rutile osmium dioxide by r2SCAN meta-GGA → reflectivity (450 nm) 10 %, reflectivity (550 nm) 72 %, reflectivity (633 nm) 77 %, reflectivity (650 nm) 77 %